DFT results

compound; symmetry; system; theory; remark; result
Cr2Si2O7; C2/m; Sn substituting for Cr, 1 in 6; PBEsol; not the ground state; "M_tot per cell 14 μB; largest atomic spin magnetic moment 2.517 μB"
orthorhombic RhAgGeS4; #74; neutral Vac_Ge, supercell size: 28 atoms; r2SCAN; doubtful: the moment doesn't fit the electron count, so bands are partly filled on this k-mesh; "M_tot per cell 2.167 μB; largest atomic spin magnetic moment 0.419 μB"
rhombohedral Sc2LuYO6; #146; neutral Vac_Y, supercell size: 40 atoms; PBEsol; -; "M_tot per cell 3 μB; largest atomic spin magnetic moment 0.388 μB"
Ti2VO6; P42/mnm; neutral V vacancy, 36-atom cell; GAM; doubtful; "M_tot per cell 0.000 μB; largest atomic spin magnetic moment 0.000 μB"
rhombohedral ErRbO2; #166; Zr_Er, 1 of 7 replaced; r2SCAN; -; "M_tot per cell 17 μB; largest atomic spin magnetic moment 2.774 μB"
monoclinic V5S8 (pentavanadium octasulfide); #12; In_V (site 3 of 3), 1 of 10 replaced; HSE12s; -; "M_tot per cell 16 μB; largest atomic spin magnetic moment 1.910 μB"
tetragonal Sr2OTe; #129; P_Te, 1 of 8 replaced; r2SCAN; -; M_tot per cell 1 μB
monoclinic Ti2GeO6; #15; Fe_Ge, 1 of 4 replaced; LDA; -; "M_tot per cell 4 μB; largest atomic spin magnetic moment 3.033 μB"